Calculated properties

Q: What does r2SCAN shifted to the HSE06 gap give for hexagonal BiTa7O19 (#188)?
A: The direct optical absorption onset E_onset at 1 μm⁻¹ is 4.54 eV, the calculated absorption edge offset above E_g is 0.08 eV, the direct optical absorption onset E_onset at 10 μm⁻¹ is 4.75 eV, the α at 589 nm (direct transitions only) is 0.00 per μm and the η_max of an ideal 0.5 μm thick solar cell (direct transitions only) is 0.0 %.

Task: estimate the r2SCAN+U shifted to the HSE06 gap result for orthorhombic SrCeScO4 (#36).
Answer: direct optical absorption onset E_onset at 1 μm⁻¹ 3.99 eV, calculated absorption edge offset above E_g 0.06 eV, direct optical absorption onset E_onset at 10 μm⁻¹ 6.38 eV, α at 589 nm (direct transitions only) 0.00 per μm and η_max of an ideal 0.5 μm thick solar cell (direct transitions only) 0.0 %

Task: estimate the r2SCAN+rVV10 shifted to the HSE06 gap result for monoclinic C4H4N6S2 (#15).
Answer: direct optical absorption onset E_onset at 1 μm⁻¹ 4.77 eV, calculated absorption edge offset above E_g 0.05 eV, direct optical absorption onset E_onset at 10 μm⁻¹ 4.99 eV, α at 589 nm (direct transitions only) 0.00 per μm and η_max of an ideal 0.5 μm thick solar cell (direct transitions only) 0.0 %

Task: estimate the r2SCAN+U shifted to the HSE06 gap result for NaNiAsO4 (R-3).
Answer: direct optical absorption onset E_onset at 1 μm⁻¹ 5.37 eV, calculated absorption edge offset above E_g 0.62 eV, direct optical absorption onset E_onset at 10 μm⁻¹ 5.64 eV, α at 589 nm (direct transitions only) 0.00 per μm and η_max of an ideal 0.5 μm thick solar cell (direct transitions only) 0.0 %

Q: What does r2SCAN+rVV10 shifted to the HSE06 gap give for monoclinic ordered Cs0.4K0.6H (#12)?
A: The direct optical absorption onset E_onset at 1 μm⁻¹ is 3.95 eV, the calculated absorption edge offset above E_g is 0.05 eV, the direct optical absorption onset E_onset at 10 μm⁻¹ is 4.44 eV, the α at 589 nm (direct transitions only) is 0.00 per μm and the η_max of an ideal 0.5 μm thick solar cell (direct transitions only) is 0.1 %.

Q: What does r2SCAN+U shifted to the HSE06 gap give for trigonal KBaUBr6 (#163)?
A: The direct optical absorption onset E_onset at 1 μm⁻¹ is 3.20 eV, the calculated absorption edge offset above E_g is 0.00 eV, the direct optical absorption onset E_onset at 10 μm⁻¹ is 3.50 eV, the α at 589 nm (direct transitions only) is 0.00 per μm and the η_max of an ideal 0.5 μm thick solar cell (direct transitions only) is 2.3 %.

Q: What does r2SCAN+rVV10 shifted to the HSE06 gap give for triclinic C20H30MnN16O4S2 (#2)?
A: The direct optical absorption onset E_onset at 1 μm⁻¹ is 4.38 eV, the calculated absorption edge offset above E_g is 1.43 eV, the direct optical absorption onset E_onset at 10 μm⁻¹ is 6.03 eV, the α at 589 nm (direct transitions only) is 0.00 per μm and the η_max of an ideal 0.5 μm thick solar cell (direct transitions only) is 0.4 %.

Task: estimate the r2SCAN shifted to the HSE06 gap result for trigonal K2NaRhH6 (#164).
Answer: direct optical absorption onset E_onset at 1 μm⁻¹ 4.96 eV, calculated absorption edge offset above E_g 0.51 eV, direct optical absorption onset E_onset at 10 μm⁻¹ 5.61 eV, α at 589 nm (direct transitions only) 0.00 per μm and η_max of an ideal 0.5 μm thick solar cell (direct transitions only) 0.0 %